alpha-Al₂O₃ (space group R3̄c), P incorporated on the O sublattice (P_O)
functional: DFT (r2SCAN)
distance from the P atom to its nearest neighbour, O (charge +7): 1.50 Å
displacement of the P atom from the lattice site (charge +7): 2.14 Å
distance from the P atom to its nearest neighbour, O (charge +5): 1.53 Å
displacement of the P atom from the lattice site (charge +5): 1.28 Å
distance from the P atom to its nearest neighbour, O (charge +4): 1.60 Å
displacement of the P atom from the lattice site (charge +4): 1.29 Å

HfZrO4 (space group P-1), interstitial P, an ordered alloy
functional: DFT (r2SCAN)
distance from the P atom to its nearest neighbour, O (charge +5): 1.63 Å
distance from the P atom to its nearest neighbour, O (charge +3): 1.59 Å
distance from the P atom to its nearest neighbour, O (charge +1): 1.72 Å
distance from the P atom to its nearest neighbour, O (charge -1): 1.75 Å
distance from the P atom to its nearest neighbour, Zr (charge -3): 2.44 Å

cubic SrTiO₃ (space group Pm3̄m), P incorporated on the Ti sublattice (P_Ti)
functional: hybrid DFT (HSE06)
distance from the P atom to its nearest neighbour, O (charge +1): 1.75 Å
displacement of the P atom from the lattice site (charge +1): 0.00 Å

anatase TiO2 (space group I41/amd), P on O's site
functional: hybrid DFT (HSE06)
remark: this charge state isn't settled
distance from the P atom to its nearest neighbour, O (charge +7): 1.58 Å
displacement of the P atom from the lattice site (charge +7): 1.87 Å
distance from the P atom to its nearest neighbour, O (charge +5): 1.56 Å
displacement of the P atom from the lattice site (charge +5): 1.44 Å
distance from the P atom to its nearest neighbour, Ti (charge -1): 2.26 Å
displacement of the P atom from the lattice site (charge -1): 0.76 Å

ferroelectric LiNbO₃, P incorporated on the Nb sublattice (P_Nb)
functional: hybrid DFT (HSE06)
remark: this charge state isn't settled
distance from the P atom to its nearest neighbour, O (charge +4): 1.52 Å
displacement of the P atom from the lattice site (charge +4): 0.68 Å
distance from the P atom to its nearest neighbour, O (charge +2): 1.52 Å
displacement of the P atom from the lattice site (charge +2): 0.70 Å
distance from the P atom to its nearest neighbour, O (charge 0): 1.52 Å
displacement of the P atom from the lattice site (charge 0): 0.51 Å

WO₃ (space group P2₁/c), P incorporated on the W sublattice (P_W)
functional: DFT (r2SCAN)
distance from the P atom to its nearest neighbour, O (charge +3): 1.50 Å
displacement of the P atom from the lattice site (charge +3): 0.78 Å
distance from the P atom to its nearest neighbour, O (charge +2): 1.48 Å
displacement of the P atom from the lattice site (charge +2): 0.75 Å
distance from the P atom to its nearest neighbour, O (charge -1): 1.51 Å
displacement of the P atom from the lattice site (charge -1): 0.52 Å

B-Ta2O5 (space group C2/c), P on Ta's site
functional: DFT (r2SCAN)
distance from the P atom to its nearest neighbour, O (charge 0): 1.50 Å
displacement of the P atom from the lattice site (charge 0): 1.62 Å
distance from the P atom to its nearest neighbour, O (charge -2): 1.61 Å
displacement of the P atom from the lattice site (charge -2): 0.43 Å

wurtzite BeO, P incorporated on the O sublattice (P_O)
functional: DD-RSH-CAM
distance from the P atom to its nearest neighbour, O (charge +1): 1.85 Å
displacement of the P atom from the lattice site (charge +1): 0.30 Å
distance from the P atom to its nearest neighbour, Be (charge 0): 1.95 Å
displacement of the P atom from the lattice site (charge 0): 0.07 Å
distance from the P atom to its nearest neighbour, Be (charge -1): 1.92 Å
displacement of the P atom from the lattice site (charge -1): 0.00 Å